Computed values

* wurtzite Al₀.₆₇Sc₀.₃₃N(0001) film sandwiched between two Pt(111) electrodes under short-circuit boundary conditions, 8 cation planes thick, ordered alloy with zigzag chains of the rarer cation, fcc Pt strained to fit the film, abrupt single-domain model, polarized from bottom to top, with one N moved from the film's outermost layer into the electrode at the bottom interface, one per 55 Å², neutral cell, planes counted from the interface that the polarization points away from: r2SCAN+rVV10 (remark: not checked against measurements; an electrode reconstructed) defect-induced band shift relative to the Fermi level in cation plane 1 -0.36 eV, defect-induced band shift relative to the Fermi level in cation plane 2 -0.05 eV, defect-induced band shift relative to the Fermi level in cation plane 3 0.02 eV, defect-induced band shift relative to the Fermi level in cation plane 4 0.00 eV, defect-induced band shift relative to the Fermi level in cation plane 5 -0.01 eV, defect-induced band shift relative to the Fermi level in cation plane 6 -0.02 eV